DFT results

HSE06 with independent particles predicts that AuInSe₂ [R3̄m] (wavelength: 248) has an absorption coefficient at 248 nm on HSE06's bands of 83.61 per μm and an electronic permittivity by independent particles on HSE06's bands of 7.17.
HSE06 hybrid DFT predicts that Sr3LaTa3O12 [R3m] has a formation energy of -3.16 eV/atom.
As measured, Nd2S3 (Pnma) has a thermal conductivity of 2.26 W/(m K) (α, 300 K). Boltzmann equation in the hybrid HSE06 gives α-Nd₂S₃ a share of the lattice thermal conductivity that is tunnelling between modes at 300 K by the Boltzmann equation in HSE06 of 6.39 %, a ratio of the lattice thermal conductivity in HSE06 at 300 K in the best direction to that in the worst of 1.58, a lattice thermal conductivity in HSE06 at 300 K in the worst direction of 2.59 W/(m K), a mean width of the phonons, as a share of their frequency, in HSE06 at 300 K of 1.8 % and a mean lattice thermal conductivity at 300 K by the Boltzmann equation in HSE06 of 3.10 W/(m K).
HSE06 hybrid DFT predicts that Na4Cu3FeO8 [R-3m] (remark: without scattering by spins, k-mesh untested) has a lattice thermal conductivity along a at 300 K by the Boltzmann equation in HSE06 of 16.73 W/(m K), a lattice thermal conductivity along b at 300 K by the Boltzmann equation in HSE06 of 16.73 W/(m K), a lattice thermal conductivity along c at 300 K by the Boltzmann equation in HSE06 of 8.96 W/(m K), a mean lattice thermal conductivity with one isotope of each element at 300 K by the Boltzmann equation in HSE06 of 14.24 W/(m K) and a lattice thermal conductivity in its best direction at 300 K by the Boltzmann equation in HSE06 of 16.73 W/(m K).
r2SCAN+rVV10 gives a (1 0 0)-oriented Y₅Hg₂Te₂ surface [Cmce] a surface energy of 0.61 J/m2.
r2SCAN meta-GGA gives Ti₃BiTe [P4/nmm] a volume of 23.4 Å³/atom.
r2SCAN meta-GGA gives Ti₄CN₃ [Cmmm] a density of 5.29 g/cm³, an energy above competing phases of 2 meV/atom, a cohesive energy of 6.82 eV/atom and a states at Fermi level of 0.36 per eV per atom.
r2SCAN meta-GGA predicts that the (210) surface of BiIrSe [P213] (remark: may be polar) has a surface energy of 1.14 J/m2.
r2SCAN+rVV10 predicts that BaMg₂Se₃ [Immm] has a lowest optical vibration at Γ of 46 cm⁻¹ and a highest vibration at Γ, with the longitudinal shift of 339 cm⁻¹.
r2SCAN meta-GGA gives Pd₃Zn₄ [R3̄] a calculated band gap of 0.00 eV.
r2SCAN, for the best-conducting or the mean polarisation predicts that CrHf₄N₅ [R3̄m] (remark: above a zero of ε1 at 3.12 eV that is too damped to count) has an energy of the lowest plasmon for the best-conducting or the mean polarisation of 16.05 eV.
TASK gives MgCdTeS [P3m1] a calculated excess of the least direct gap over the band gap in TASK of 0.00 eV.
HSE06 hybrid DFT predicts that Ag₂HgGeTe₃S [Cm] has a formation energy of -0.21 eV/atom.
r2SCANh predicts that BaCa₃La₂Sb₂O₁₂ [P1] has a formation energy of -2.91 eV/atom.
HSE06 with spin-orbit coupling where it matters, over all directions gives BaSrZrSnO₆ [F4̄3m] (carriers: electrons) an electron effective mass of 0.40 m_e.
r2SCAN meta-GGA gives La₃HgO₂ [C2/m] a volume of 27.6 Å³/atom.
HSE06 hybrid DFT gives Ca₂NdTaO₆ [Pc] a formation energy of -3.24 eV/atom.
derived from AMSET without the carriers' screening of phonons (r2SCAN's bands fitted to HSE06's, with spin-orbit coupling), and from the phonons' Boltzmann equation (r2SCAN+rVV10) predicts that Cs2TeSe3 [P21/c] has a peak figure of merit with holes at 600 K for the lattice scaled from 300 K of 0.171.
harmonic phonons in HSE06 (as a correction to r2SCAN's) gives Li₅NbO₅ [C2/m] a highest phonon at Γ without the LO shift by HSE06 of 753 cm⁻¹, a most imaginary phonon (negative, or 0 if there is none) by HSE06 of -31 cm⁻¹, a lowest optical phonon at Γ (negative if imaginary) by HSE06 of -29 cm⁻¹, a lowest phonon among the waves that double the cell (negative if imaginary) by HSE06 of -31 cm⁻¹ and a top of the phonon spectrum by HSE06 of 868 cm⁻¹.
r2SCAN meta-GGA gives Sr₂CaO₃ [P3̄m1] a bulk modulus of 100 GPa.
r2SCAN0 predicts that Ba₂Sn₃O₈ [C2/m] has a magnetic moment of 0.00 μB/atom.
ensemble Monte Carlo (on r2SCAN's valleys corrected by HSE06) gives chalcopyrite AgGaTe₂ a fall of the electrons' velocity between the field of its maximum and twice that field of 35 %, a maximum drift velocity of electrons of 1.53 10⁷ cm/s, a field at which electrons reach 90% of their maximum velocity of 4.8 kV/cm, an electron mobility along the field by Monte Carlo of 3500 cm²/(V s), a field at the electrons' peak velocity of 6.6 kV/cm and a mean energy of electrons at 100 kV/cm of 0.631 eV.
r2SCAN meta-GGA predicts that a (1 1 0)-oriented FeCoB surface [Fmmm] has a surface energy of 2.64 J/m2.
phonons alone in r2SCAN, at 300 K gives CaSc₄O₆ [C2/m] (spin-orbit: if heavy) a phonon-limited resistivity at 300 K in r2SCAN, with any correction for spin-orbit coupling of 37.46 μΩ cm and a mean free path of electrons at 300 K in r2SCAN, with any correction for spin-orbit coupling of 4.3 nm.
r2SCAN+U gives AgCoPO₄ [P1̄] a calculated least direct gap of 2.36 eV.
r2SCAN meta-GGA gives LaNiGe₂ [Cmcm] a bulk modulus of 101 GPa.
HSE06 hybrid DFT gives Sr₂GaSbO₆ [R3̄] a formation energy of -2.28 eV/atom.
r2SCAN meta-GGA gives a (1 0 2)-oriented Mo₇Tc surface [P4/mmm] a surface energy of 3.08 J/m2.
HSE06 hybrid DFT gives Cd₅SeS₄ [I4̄] a calculated band gap of 2.00 eV.
r2SCANh predicts that Y₂HgO₄ [C2/m] has a calculated band gap of 3.58 eV.
HSE06 hybrid DFT predicts that CsVTeO6 [Imma] has a calculated least direct gap of 2.89 eV.
r2SCAN meta-GGA predicts that Ni₃PdSi₄ [P2₁/m] has a volume of 12.6 Å³/atom.